Calculated properties

Task: estimate the transition-state theory on ωB97M-V//r2SCAN+rVV10 result for bis(ethylcyclopentadienyl)ruthenium adsorbed on a full inhibitor layer of methanesulfonic acid (bound by MeSO3H + OH* → CH3SO3* + H2O; 3.4 per nm²) on amorphous SiO2 surface bearing 4.1 OH groups per nm² (1.45 nm² supercell) (remark: not checked against measurements; one patch of a glass that a learned potential made; the slab has a lower form; with estimated vibrations).
Answer: Arrhenius activation energy Ea,des for desorption of the intact molecule, T = 250 °C 0.76 eV, decadic logarithm of the molecular desorption rate constant in s⁻¹ at 150 °C 9.2, decadic logarithm of the molecular desorption rate constant in s⁻¹ at 250 °C 10.9 and decadic logarithm of the molecular desorption rate constant in s⁻¹ at 350 °C 12.1

Task: estimate the transition-state theory on r2SCAN+rVV10 result for (cyclopentadienyl)tris(dimethylamido)hafnium adsorbed on a full inhibitor layer of CF3COOH (bound by CF3COOH → C2OF3* + O* + ½ H2; 3.4 per nm²), less one molecule per cell, on bare tungsten(110) (1.48 nm² supercell) (remark: not checked against measurements; with estimated vibrations).
Answer: Arrhenius activation energy Ea,des for desorption of the intact molecule, T = 250 °C 1.54 eV, log10 of the attempt frequency for molecular desorption in s⁻¹ at 250 °C 24.0, decadic logarithm of the molecular desorption rate constant in s⁻¹ at 150 °C 5.7, decadic logarithm of the molecular desorption rate constant in s⁻¹ at 250 °C 9.2 and decadic logarithm of the molecular desorption rate constant in s⁻¹ at 350 °C 11.6

Task: estimate the transition-state theory on ωB97M-V//r2SCAN+rVV10 result for (dimethylamino)dimethyl(3,3,3-trifluoropropyl)silane adsorbed on amorphous Si3N4 with 4.3 NH2 and 4.3 NH per nm² (1.16 nm² cell) (remark: not checked against measurements; one patch of a glass that a learned potential made; the slab has a lower form).
Answer: Arrhenius activation energy Ea,des for desorption of the intact molecule, T = 250 °C 0.85 eV, decadic logarithm of the molecular desorption rate constant in s⁻¹ at 150 °C 8.6, decadic logarithm of the molecular desorption rate constant in s⁻¹ at 250 °C 10.5, decadic logarithm of the molecular desorption rate constant in s⁻¹ at 350 °C 11.8 and decadic logarithm of the molecular desorption rate constant in s⁻¹ at 450 °C 12.8

Q: What does transition-state theory on HSE06-D3(BJ)//r2SCAN+rVV10 give for bis(cyclopentadienyl)dimethylhafnium adsorbed on a full inhibitor layer of trimethoxy(propyl)silane (bound by Si(nPr)(OMe)3 + H* → SiC5H13O2* + CH4O; 2.5 per nm²), less one molecule per cell, on amorphous HfO2 surface bearing 6.7 OH groups per nm² (1.19 nm² supercell) (remark: not checked against measurements; one patch of a glass that a learned potential made; with estimated vibrations)?
A: The Arrhenius activation energy Ea,des for desorption of the intact molecule, T = 250 °C is 1.03 eV, the decadic logarithm of the molecular desorption rate constant in s⁻¹ at 150 °C is 5.5, the decadic logarithm of the molecular desorption rate constant in s⁻¹ at 250 °C is 7.8 and the decadic logarithm of the molecular desorption rate constant in s⁻¹ at 350 °C is 9.4.

Task: estimate the transition-state theory on r2SCAN+rVV10 result for bis(cyclopentadienyl)dihydridomolybdenum adsorbed on amorphous Al2O3 surface bearing 7.2 OH groups per nm² (1.11 nm² supercell) (remark: not checked against measurements; one patch of a glass that a learned potential made; the slab has a lower form).
Answer: Arrhenius activation energy Ea,des for desorption of the intact molecule, T = 250 °C 1.01 eV, log10 of the attempt frequency for molecular desorption in s⁻¹ at 250 °C 17.4, decadic logarithm of the molecular desorption rate constant in s⁻¹ at 150 °C 5.3, decadic logarithm of the molecular desorption rate constant in s⁻¹ at 250 °C 7.6, decadic logarithm of the molecular desorption rate constant in s⁻¹ at 350 °C 9.2 and decadic logarithm of the molecular desorption rate constant in s⁻¹ at 450 °C 10.3